{"formula": "GeBi2Se2Te2", "case": "2D form", "xc": "r²SCAN+rVV10", "remark": "doubtful", "electron affinity [eV]": 5.4}
{"formula": "ordered Hf0.5Ti0.5S2", "sg": "P2/m, no. 10", "case": "[010]–[001] shear strain: +0.75%", "xc": "rev-vdW-DF2", "lowest optical phonon at the zone centre (negative if imaginary) [cm⁻¹]": -82.39}
{"formula": "PbSi7C8", "sg": "P3m1, no. 156", "xc": "DFT (r2SCAN)", "remark": "doubtful: it includes the strain energy of another functional's geometry", "formation energy [eV per atom]": 0.0}
{"formula": "In4As3P", "sg": "P-43m", "xc": "B3PW91", "calculated smallest direct gap [eV]": 0.823}
{"formula": "CoGeO3", "sg": "C2/c, no. 15", "case": "spin-polarized, FM", "xc": "MS2", "magnetic moment [μB per atom]": 0.6}
{"formula": "cubic Cs2AgSbBr6", "xc": "DFT (r2SCAN)", "hole mass (harmonic mean over directions) [m_e]": 0.356}
{"formula": "3R-MoS2", "case": "+2% [0001] uniaxial strain", "xc": "DFT (LDA)", "energy relative to the unstrained cell [meV/atom]": 1.136, "uniaxial stress, positive in tension [GPa]": 1.022}
{"formula": "ReSTe", "sg": "P-6m2, no. 187", "xc": "PBE+D3(BJ)", "lattice constant a [Å]": 3.308, "lattice constant c [Å]": 12.74, "density [g/cm³]": 9.519, "mean distance to the nearest neighbour [Å]": 2.556}